Computed values

formula  space group  theory  result
NaGaCl$_{3}$Br  P1  PBEsol  directional harmonic mean hole mass ⟨1/m$_{h}$*⟩⁻¹ 1.988 m₀; Voigt–Reuss–Hill shear modulus 2.85 GPa; isotropic Young's modulus in the Voigt–Reuss–Hill (VRH) scheme 7.46 GPa; Poisson's ratio (Hill) 0.311; polycrystalline P-wave velocity 1.999 km/s
BeGa$_{2}$SiN$_{4}$  I$\bar{4}$2m  MS1  directional harmonic mean hole mass ⟨1/m$_{h}$*⟩⁻¹ 0.548 m₀